First-principles data

We ran DFT (PBE) on NbCoPb in F$\bar{4}$3m, #216 and found that its mean electron effective mass is 1.38 electron masses.